- ordered LaSe0.8S0.2 [I4/mmm], (110) face, 12.0 Å thick film: PET-OMAD-S (machine-learned potential) specific surface energy 0.45 J m⁻²
- V2W [P-3m1], (10-10) face, 14.7 Å thick film: HSEsol (remark: doubtful: it includes the strain energy of another functional's geometry) specific surface energy 3.34 J m⁻²
- MgRuCoSi [F-43m], neutral Co-on-Ru antisite, 32-atom cell, from the pure elements: r2SCAN+rVV10 defect formation enthalpy ΔHf 0.28 eV
- Ni2Mo3O8 [P63mc], neutral Mo vacancy, 26-atom cell, from the pure elements: r²SCAN defect formation enthalpy ΔHf 4.60 eV
- stannite Cu2HgSiTe4 [I-42m], Ru incorporated on the Hg sublattice, substitution level 1/4: r²SCAN ΔE_sub 1.79 eV
- C5Mo2Si3 [Imm2], (010) face, 15.3 Å thick film: DFT-LDA mean density of states in a window of roughly ±0.2 eV centred on EF 0.552 states/eV per atom
- LaNiO3 [C2/c], (010) surface, 5.4 Å film: HSE (remark: doubtful) electron affinity χ 5.48 eV
- Co3Ni3Pd2 [Pmmm]: GGA-PBEsol mean density of states in a window of roughly ±0.4 eV centred on EF 1.267 states/eV per atom, spin polarization near EF -71.19 %, largest single-site spin moment (m_max) 1.817 Bohr magnetons
- C4NiSc3 [Immm], (100) face, 3.4 Å thick film: GGA-PBEsol mean density of states in a window of roughly ±0.2 eV centred on EF 0.546 states/eV per atom
- YAlN2 [Pna21], (010) surface, 10.5 Å film: DFT-LDA electron affinity χ 2.16 eV
- Mg2Y3Au2AgIn [Amm2], (110) surface, 5.8 Å film: GGA-PBEsol work function φ 3.35 eV
- ordered In0.25Ga0.75Se, Al incorporated on the Ga sublattice (site 3 of 3) in a sheet, substitution level 1/12: PBEsol+D3(BJ) electron affinity χ 4.17 eV
- barium boride (BaB6) [Pm-3m]: HSE12s computed Eg 0.30 eV
- MgSn5 [P-62m]: rev-vdW-DF2 (remark: doubtful: it includes the strain energy of another functional's geometry) ΔEf 0.10 eV per atom
- NTiZr2 [P63/mmc]: PET-OMat-S (machine-learned potential) (remark: without LO-TO splitting) top zone-centre optical mode 461 cm^-1
- ordered W0.1875Mo0.8125 [Amm2], neutral Mo vacancy (site 3 of 7), 32-atom simulation cell, Mo-rich chemical potentials: PET-MAD-S 1.6 (machine-learned potential) defect formation enthalpy ΔHf 2.92 eV
- AgCa4Pd [P4/mmm]: MVS mean density of states in a window of roughly ±0.4 eV centred on EF 0.545 states/eV per atom
- LaRuZn, (10-10)-oriented film, ≈12-Å-thick layer, indices in the ordered crystal's lattice basis: GGA-PBEsol work function φ 2.91 eV
- AlB2-type niobium diboride, neutral C at an interstitial site, 24-atom simulation cell, Nb-rich chemical potentials: GGA-PBEsol defect formation enthalpy ΔHf 6.22 eV
- GaAl6N7 [Imm2], C substituting for N (site 1 of 4), 7.14% C: r2SCAN+SOC net spin magnetization integrated over the cell 0.998 Bohr magnetons, largest single-site spin moment (m_max) 0.344 Bohr magnetons, maximum magnitude of the site-projected orbital moment 0.000 Bohr magnetons
- GeS2Se6Sn3 [P3m1], neutral Se vacancy (site 6 of 6), 36-atom supercell, elemental reference states: HSE06+D3(BJ) (remark: doubtful: it includes the strain energy of another functional's geometry) defect formation enthalpy ΔHf 0.52 eV
- Ga5AlNP5 [Pm], neutral N-on-P antisite (site 2 of 5), 24-atom cell, from the pure elements: HSE (remark: doubtful: it includes the strain energy of another functional's geometry) defect formation enthalpy ΔHf 0.78 eV
- 21R-carborundum, Bi incorporated on the Si sublattice (site 2 of 7), Bi doping level: 4.76%: r²SCAN computed energy of the lowest unoccupied state relative to the highest occupied state 0.000 eV
- Co4Cu2Ni [R-3m]: PET-OMat-S (machine-learned potential) ΔEf 0.04 eV per atom
- AlBa2Ga3Se8 [Pm]: DFT-LDA average electron effective mass 0.41 m₀
- ordered Sn0.1Ge0.2Si0.7 [Imm2], neutral Si antisite on the Sn site, 50-atom supercell, elemental reference states: DFT-LDA (remark: doubtful: it includes the strain energy of another functional's geometry) defect formation enthalpy ΔHf -0.23 eV
- TlCdCl3 [Imma], Hg substituting for Tl, 1 in 6: AM05 computed largest Eg near the Fermi energy 1.096 eV, computed energy of the lowest unoccupied state relative to the highest occupied state 0.173 eV
- AgCu3Ti2 [P3m1], Zn incorporated on the Ag sublattice, substitution level 1/9: r²SCAN (remark: doubtful: the cell may not be fully relaxed) mean density of states in a window of roughly ±0.4 eV centred on EF 0.720 states/eV per atom
- Ag3Au2 [C2/m]: optB88-vdW mean density of states in a window of roughly ±0.4 eV centred on EF 0.249 states/eV per atom
- Cu2GePd6 [P-62m], (10-10) face, 12.5 Å thick film: r2SCAN+D3(BJ)+SOC mean density of states in a window of roughly ±0.2 eV centred on EF 0.430 states/eV per atom
- CoRu2Sc3, (110)-oriented film, t_film ≈ 9 Å, surface ∥ parent {110}_cubic, outermost Co → Mg: BEEF-vdW mean density of states in a window of roughly ±0.2 eV centred on EF 0.843 states/eV per atom
- Al5Co6Nb [Cmmm]: SevenNet-l3i5 (machine-learned potential) cell volume per atom 12.2 Å^3/atom